Computed values

Within PBE0-1/3, an Al substitutional on Zn in Lu<sub>2</sub>ZnO<sub>4</sub> (C2/m, monoclinic) (1 in 4) is found to have a calculated HOMO-LUMO gap of 2.408 eV, a total spin moment per cell of 1 μ_B and a largest on-site spin moment of 0.071 μ_B.

A neutral Ga vacancy (site 1 of 7) in Ga7P3AsSb3 (Cm) (42-atom cell) was studied in r²SCAN, where its calculated HOMO-LUMO gap equals 0.000 eV.